Computed values

InGaZnO4 in the amorphous state, O atom (neighbours Ga at 1.93 Å (which has 5 O), Zn at 2.15 Å (4 O), In at 2.23 Å (6 O), In at 2.23 Å (4 O); 2.47 Å from the defect) at an O vacancy (charge +2; the missing O was bonded to 1 In, 1 Ga and 1 Zn; nearest metals Ga at 2.1 Å, Zn at 2.1 Å, In at 2.5 Å, Ga at 3.0 Å and Zn at 3.4 Å), 1 eV line broadening, absolute energy scale set by the measured peak of ZnO by r2SCAN with half a core hole (remark: such values missed their lab check; a learned potential made the glass) → onset of the O K-edge absorption (where the cross-section reaches 0.25 Mb) 531.64 eV, centroid of the O K-edge absorption (over 528 to 548 eV) 538.57 eV, peak energy of the O K-edge absorption (1st of 4 peaks) 533.3 eV, peak energy of the O K-edge absorption (2nd of 4 peaks) 535.3 eV, peak energy of the O K-edge absorption (3rd of 4 peaks) 539.9 eV, peak energy of the O K-edge absorption (4th of 4 peaks) 544.7 eV